Computed values

With DD-PBE0 on r2SCAN+rVV10 geometries, we obtain for Al-substituted rutile TiO2 (16-f.u. supercell, 2 Al_Ti, 1 oxygen vacancy) (lowest arrangement found, (110) film at 0% biaxial strain, space group Fmm2) (remark: not checked against measurements; for one orientation of the dopants) a calculated band gap of 3.3 eV. Calculations on a C atom (in C5MoO5; bonded to O and Mo; one of 3 alike) of the adsorbed product of the step Mo(CO)6 → Mo(CO)5* + CO* on bare Cu(111) surface (θ = 1.14 nm⁻²) with PBEsol ΔSCF on r2SCAN+rVV10 geometries (remark: not checked against measurements; the product may have lower forms) yield a core-level C 1s binding-energy shift (relative to C bonded to O and Mo in gaseous hexacarbonylmolybdenum, after adding the adsorbate-free surface's work function) of -2.40 eV. Calculations on the gas-phase reaction SeCl(NHMe) → SeCl + NHMe with ωB97M(2)//PBE0-D3(BJ) (remark: not checked against measurements) yield a bond dissociation enthalpy at 298 K of 253.9 kJ/mol. Calculations on the bond scission of adsorbed HCOOH that gives COOH* and H* on molybdenum (111) with RPBE//rev-vdW-DF2 (remark: not checked against measurements) yield a reaction energy (each species adsorbed separately) of -0.36 eV.